Compound; Space group; System; Method; Remark; Result
RuFeIrSi; F4̄3m, cubic; Au(Ru) defect, with 25% gold; PBEsol+DMFT; -; "maximum dynamically screened moment of a d shell in the paramagnetic state 2.716 μ_B; largest instantaneous d-electron local moment 2.874 μ_B"
CoNiAs; Pnma, orthorhombic; As(Co)⁰ defect, 24-atom host supercell; PBEsol+DMFT; -; "maximum dynamically screened moment of a d shell in the paramagnetic state 0.203 μ_B; largest instantaneous d-electron local moment 1.401 μ_B"
W₂Mo₄C₅Si; P3m1, trigonal; vanadium at the tungsten position (6-fold site), with 16.7% vanadium; PBEsol+DMFT; -; "maximum dynamically screened moment of a d shell in the paramagnetic state 0.087 μ_B; largest instantaneous d-electron local moment 1.744 μ_B"
Fe3Ge; Pm-3m; -; PBEsol+DMFT; -; "maximum dynamically screened moment of a d shell in the paramagnetic state 1.744 μ_B; largest instantaneous d-electron local moment 2.308 μ_B"
MnFe₂Si; Fm3̄m, cubic; -; PBEsol+DMFT; -; "maximum dynamically screened moment of a d shell in the paramagnetic state 2.698 μ_B; largest instantaneous d-electron local moment 3.035 μ_B"
PtNiCu₂; P4/mmm, tetragonal; Va(Pt)⁰ defect, 32-atom host supercell; PBEsol+DMFT; -; "maximum dynamically screened moment of a d shell in the paramagnetic state 0.501 μ_B; largest instantaneous d-electron local moment 1.026 μ_B"
Cu3P2O8; R3; As substituting for P (site 1 of 2), 1 in 4; PBEsol+DMFT; not the ground state; "maximum dynamically screened moment of a d shell in the paramagnetic state 0.912 μ_B; largest instantaneous d-electron local moment 0.961 μ_B"
NiAu₂; C2/m, monoclinic; -; PBEsol+DMFT; -; "maximum dynamically screened moment of a d shell in the paramagnetic state 0.394 μ_B; largest instantaneous d-electron local moment 1.014 μ_B; quasi-particle mass in units of the bare band mass 2.365"